TaNb2Rh3 (space group P4/mmm)
functional: HSE12
electronic density of states near the Fermi level (within about 0.4 eV): 0.620 states/eV per atom

VNi₅ (space group C2/m)
functional: PBEsol
calculated band-gap energy: 0.0 eV

HfFeGe(001) surface (space group P4/nmm), slab thickness = 6.2 Å
functional: HSE06+BSE
binding energy Eb of the lowest-energy direct exciton: 0.300 eV
optical gap (lowest bright exciton): 0.840 eV

K₂S₂O₅(010) surface (space group P2₁/m), slab thickness = 6.1 Å
functional: HSE06
calculated band-gap energy: 4.7 eV

FePd₈ (space group I4/mmm), neutral interstitial O atom, 27 atoms per supercell
functional: HSEsol
maximum site-projected spin moment: 3.846 μB

PdCuSn (space group P4/nmm)
functional: r²SCAN
lattice parameter along the a axis: 3.932 Å
unit cell dimension c: 6.512 Å
crystal density: 9.522 g/cc
mean NN distance: 2.683 Å
mean bond length at the Pd site for 9-fold coordination: 2.725 Å

spinel ZnGa2O4 (space group Fd-3m), Se substituting for Ga, 1 in 8
functional: PBEsol+D3(BJ)
remark: doubtful: it includes the strain energy of another functional's geometry
ΔE_sub: 6.3 eV

CsRb₂Au₃As₂ (space group R3̄m)
functional: r²SCAN
lattice parameter along the a axis: 6.442 Å
unit cell dimension c: 20.82 Å

BaCaAl₄O₈ (space group Pm)
functional: WC
remark: doubtful: it includes the strain energy of another functional's geometry
alloy formation enthalpy from the P21/m parent compounds CaAl₂O₄ and BaAl₂O₄: 36.09 meV/atom

fcc Fe (space group Fm-3m), Zn substituting for Fe, 1 in 27
functional: PET-OMat-S (machine-learned potential)
ΔE_sub: 0.3 eV

SrPtAu₁₁ (space group P1̄), Pd replacing Au (next to 11 Au, 1 Pt and 1 Sr), site fraction 1/22
functional: PBEsol
electronic density of states near the Fermi level (within about 0.4 eV): 0.319 states/eV per atom

KAgF₅(100) surface (space group C2/m), slab thickness = 12.7 Å
functional: mBEEF
work function: 9.2 eV

VSb3Se8 (space group R-3m), sheet, 1 layer
functional: r²SCAN
remark: doubtful
near-EF spin polarization: -3.34 %

Fr₂NaTlF₆ (space group Fm3̄m)
functional: r²SCAN
lattice parameter along the a axis: 9.105 Å

FePd₅Cu₆ (space group Immm)
functional: EAM (force field)
GH: 37.87 GPa
Hill Young's modulus EH: 104.3 GPa
νH: 0.377
longitudinal sound velocity vl (polycrystalline): 4.347 km/s
shear sound speed (polycrystalline): 1.931 km/s
elastic Debye temperature θD: 274.4 K

CaAuP(112̄0) surface (space group P6₃/mmc), slab thickness = 4.2 Å
functional: PBEsol
calculated band-gap energy: 0.6 eV

Ga₄AlAs₅(100) surface (space group Imm2), slab thickness = 4.0 Å
functional: HSE06@PBE
valence band maximum below the vacuum level: 5.7 eV

Cs2KIrF6 (space group Fm-3m), (110) surface, 12.8 Å film
functional: PET-MAD-S 1.6 (machine-learned potential)
specific surface energy: 0.4 J/m2

AgCoTe2 (space group R-3m)
functional: MS0
electronic density of states near the Fermi level (within about 0.4 eV): 0.319 states/eV per atom

V₃TeSe (space group Cmcm)
functional: r2SCAN+D3(BJ)
remark: doubtful
alloy formation enthalpy from the I4/mmm parent compounds V₃Te₂ and V₃Se₂: 6.632 meV/atom

alpha-tantalum hemicarbide (space group P3̄m1), Sc replacing Ta, site fraction 1/18
functional: r2SCAN+SOC
electronic density of states near the Fermi level (within about 0.4 eV): 0.290 states/eV per atom

Pt₂Cu₁₃ (space group P1̄)
functional: PET-OMAD-S (machine-learned potential)
GH: 49.18 GPa
Hill Young's modulus EH: 134.0 GPa
νH: 0.362
longitudinal sound velocity vl (polycrystalline): 4.484 km/s
shear sound speed (polycrystalline): 2.085 km/s
elastic Debye temperature θD: 306.2 K

NbV4Mn5 (space group P4/mmm), (110) surface, 8.1 Å film
functional: PET-OMat-S (machine-learned potential)
specific surface energy: 2.7 J/m2

Y₃MnAl₃SiGe (space group P6̄)
functional: MS2
net spin moment: 0.2 μB per atom